Simulation summary

| Formula | System | Method | Remark | Result |
|---|---|---|---|---|
| tetragonal SrTiO3 | Ru_Ti, charge -1, spin 1/2, about C4h symmetry | PBEsol on HSE06 geometries | some of the distortion may be the host's own | N↑ − N↓ summed over all O atoms 0.31 electrons; N↑ − N↓ summed over all Ru atoms 0.69 electrons; N↑ − N↓ summed over all Sr atoms 0.00 electrons; N↑ − N↓ summed over all Ti atoms 0.00 electrons |
| monoclinic ZrO2 | v_O–Si_Zr, +1 charge state, spin-1/2, at the O site with 3 Zr neighbors at an average distance of 2.09 Å, near-C1 symmetry | r²SCAN on HSE06 geometries | this charge is never the stable one | N↑ − N↓ summed over all O atoms 0.30 electrons; N↑ − N↓ summed over all Si atoms 0.01 electrons; N↑ − N↓ summed over all Zr atoms 0.69 electrons |
| α-quartz SiO2 | Zr_Si–Sn_Si, defect charge +1, electron spin 1/2, point symmetry ~C1 | DD-PBE0 on HSE06 geometries | - | N↑ − N↓ summed over all O atoms 1.02 electrons; N↑ − N↓ summed over all Si atoms 0.00 electrons; N↑ − N↓ summed over all Sn atoms -0.01 electrons; N↑ − N↓ summed over all Zr atoms -0.01 electrons |
| C-type Y2O3 | Zn_Y, -2 charge state, spin-1/2, at the Y site with 6 O neighbors at an average distance of 2.28 Å, near-C1 symmetry | DD-PBE0 on HSE06 geometries | this charge is never the stable one | N↑ − N↓ summed over all O atoms 0.38 electrons; N↑ − N↓ summed over all Y atoms 0.28 electrons; N↑ − N↓ summed over all Zn atoms 0.34 electrons |